First-principles data

Pt3CaO6 (Cmmm, orthorhombic) by HSE06 + spin-orbit coupling → intrinsic carrier concentration at 600 K 2.5e+16 per cm³, intrinsic carrier concentration at 900 K 1.1e+18 per cm³
LiAlSe2 (Pna21) by r2SCAN meta-GGA → max. thickness-shear k² 1.7 %, maximum e_31,f of a clamped film 0.21 C/m2, largest energy harvesting figure of merit e_31,f²/ε 0.72 GPa
orthorhombic lithium hexafluoroaluminate by r2SCAN meta-GGA (remark: signs depend on the cell's orientation) → d15 coefficient 1.0 pC/N, d24 coefficient -4.2 pC/N, d31 coefficient -0.2 pC/N, d32 coefficient -1.3 pC/N, d33 coefficient 0.4 pC/N
Mo2Cu3O9 (P-1, triclinic) by r2SCAN meta-GGA → root-mean-square displacement of copper atoms along a at 298 K 0.099 Å, √⟨u_b²⟩ of Cu at 298 K 0.124 Å, rms displacement of Cu along c at 298 K 0.097 Å, root-mean-square displacement of molybdenum atoms along a at 298 K 0.088 Å, √⟨u_b²⟩ of Mo at 298 K 0.107 Å, rms displacement of Mo along c at 298 K 0.085 Å